| Compound | Space group | Functional | Result |
|---|---|---|---|
| AgAu4 | I4/m | r2SCAN | volume 17.5 Å^3/atom |
| MgCoCu | Imma, #74 | r2SCAN | magnetization M 0.00 μB per atom |
| ScPtIn5 | P4/mmm, #123 | r2SCAN | average Bader charge of Sc 1.39 e; average Bader charge of Pt -1.32 e; average Bader charge of In -0.02 e |
| rock-salt scandium monosulphide | - | r2SCAN | bulk modulus 107 GPa |
| TmInSnCl6 | P312, #149 | r2SCAN+rVV10 | CBM effective mass 1.50 mₑ |
| Ba3Bi2MgO9 | P-3m1, #164 | r2SCAN | barium 5d density of states at the Fermi energy per eV per barium atom 0.001; bismuth 6s density of states at the Fermi energy per eV per bismuth atom 0.00; bismuth 6p density of states at the Fermi energy per eV per bismuth atom 0.00; oxygen 2p density of states at the Fermi energy per eV per oxygen atom 0.031 |
| BaAg(SeO3)2 | C2/c, #15 | r2SCAN | 2p-projected electron count per O site in the occupied bands 5.0; centre of gravity of the occupied O 2p states with respect to the top of the valence band -3.09 eV |
| C24H40FeN2O4 | P-1 | HSE06 | theoretical bandgap energy 4.74 eV |
| Tl4NpS4 | C2/m | r2SCAN+rVV10 | volume 27.6 Å^3/atom |
| BaSrCuGe | R3m, #160 | r2SCAN+rVV10 | size of the Sr NMR quadrupolar coupling C_Q 11.0 MHz; highest Sr NQR frequency 1.83 MHz; V_zz at the Cu nucleus 8.80 ×10²¹ V/m²; η of the EFG at Cu 0.00; size of the Cu NMR quadrupolar coupling C_Q 46.8 MHz; highest Cu NQR frequency 23.4 MHz |
| Tl3CdFe2F9 | C2, #5 | r2SCAN+U | magnitude of the Fe spin magnetic moment with spin-orbit coupling 3.45 μB |
| SrPdZn | Pnma, #62 | r2SCAN | modulus of elasticity in shear 24.1 GPa; Young modulus 63.7 GPa; Poisson coefficient 0.32; density ρ 6.46 g/cm3; bulk modulus B 58.5 GPa; universal anisotropy index A^U 0.41 |